Simulation summary

When the recoil ejection of Ga from the surface of uncovered amorphous InGaZnO<sub>4</sub> surface (T = 0 K, cell area A = 1.16 nm², E<sub>recoil</sub> = 14.85 eV, outward and ⊥ surface, Ga bound to 4 substrate O atoms, height −1.28 Å relative to the topmost atom, single trajectory) is calculated with r2SCAN molecular dynamics (remark: a learned potential made the glass), the kinetic energy of the Ga along the normal (at 8.45 fs) is 13.34 eV, the kinetic energy of the Ga along the normal (at 17.68 fs) is 10.92 eV, the kinetic energy of the Ga along the normal (at 26.18 fs) is 8.93 eV, the kinetic energy of the Ga along the normal (at 37.6 fs) is 6.99 eV, the kinetic energy of the Ga along the normal (at 50.47 fs) is 5.64 eV and the kinetic energy of the Ga along the normal (at 62.11 fs) is 4.96 eV.